Calculations on polar orthorhombic (Pca21) HfO2 with Y on 3.12% of the cation sites and F on 1.56% of the anion sites (stress-free, one quasi-random Hf31YO63F cell, uniform polarization reversal through the tetragonal structure) with r²SCAN+rVV10 (remark: this method missed its lab check; real films switch at far lower fields) yield an intrinsic coercive field from the path's steepest slope (forward) of 18.8 MV/cm and an intrinsic coercive field from the path's steepest slope (backward) of 18.8 MV/cm.
Calculations on wurtzite-type AlN with boron substituted on 4.17% of the cation sites (Al46B2N48 SQS (one configuration), (0001) film strained biaxially by -2%, homogeneous +P to -P or reverse switching through the layered hexagonal structure) with LDA (remark: the same calculation in r2SCAN+rVV10 missed its lab check; real films switch at far lower fields) yield an intrinsic coercive field from the path's steepest slope (forward) of 46.0 MV/cm and an intrinsic coercive field from the path's steepest slope (backward) of 46.0 MV/cm.
With r²SCAN+rVV10, we obtain for polar orthorhombic (Pca21) Hf0.5Zr0.5O2 with Mg on 3.12% of the cation sites and compensating vacancies on 1.56% of the O sites ((001) film at -3% biaxial strain, one quasi-random Zr16Hf15MgO63 cell, uniform polarization reversal through the tetragonal structure) (remark: this method missed its lab check; real films switch at far lower fields) an intrinsic coercive field from the path's steepest slope (forward) of 12.1 MV/cm and an intrinsic coercive field from the path's steepest slope (backward) of 10.8 MV/cm.
Calculations on Pca2₁ Hf0.5Zr0.5O2 with 6.25% Sc on cation sites, compensated by vacancies on 1.56% of O sites ((001) film, -3% biaxial strain, Hf15Zr15Sc2O63 SQS cell, homogeneous polarization switching via Pbcm with O crossing the cation planes) with r²SCAN+rVV10 (remark: this method missed its lab check; real films switch at far lower fields) yield an intrinsic coercive field from the path's steepest slope (forward) of 19.3 MV/cm and an intrinsic coercive field from the path's steepest slope (backward) of 18.1 MV/cm.